Formula	Case	Theory	Remark	O 1s XPS binding energy referred to the vacuum level of the surface before adsorption and calibrated to a single measured peak [eV]	O 1s core-level shift with respect to the substrate line [eV]
α-cristobalite SiO2 (101) with silanol number α_OH = 4.9 nm⁻² (single silanols)	surface O atom (bonded to H and Si, and to Hf of the adsorbate; level with the adsorbate-free surface's top heavy atom) beside the adsorbed product of the step O-HfCl2(OH)* + H2O → O-HfCl(OH)2* + HCl (earlier: HfCl4 binds at O-H and loses Cl as HCl, then H2O replaces the grafted group's Cl with OH, releasing HCl), adsorption density 0.61 nm⁻²	HSE06 ΔSCF on r2SCAN+rVV10 geometries	its lab check passed, but had no case like this; the product may have lower forms	539.69	1.74